We ran DFT-r2SCAN on CrPt3Si2 (P-62m) and found that its volumetric mass density is 13.11 g/cm³, its energy relative to competing phases is -14 meV atom⁻¹, its cohesion energy is 5.62 eV atom⁻¹ and its density of states at the Fermi level is 0.18 per eV per atom.
We ran DFT-HSE06 on Ca3O2Br2 (#12) and found that its calculated smallest direct gap is 4.77 eV.